First-principles data

We ran r2SCAN meta-GGA on an O atom (bonded to 1 In, 1 Ga and 1 Zn; 3.03 Å from the defect) at an O vacancy holding two H (charge 0; as two H on metals; the missing O was bonded to 1 In, 1 Ga and 1 Zn; nearest metals Zn at 2.6 Å, In at 2.6 Å, Ga at 2.7 Å, Zn at 2.9 Å and Zn at 3.2 Å) in amorphous InGaZnO4 with a low mass density of 5.53 g cm⁻³ (remark: such values missed their lab check; a learned potential made the glass) and found that its quadrupole coupling C_Q of ¹⁷O is 5.25 MHz and its field-gradient asymmetry η is 0.55.
We ran rev-vdW-DF2//r2SCAN+rVV10 on the reaction Me* → CH2* + H* (ligand's decomposition on a metal; following CH4 → Me* + H) on unpassivated Ru(0001) surface (1.01 nm² surface cell) and found that its activation barrier is 0.43 eV and its reverse barrier is 0.59 eV.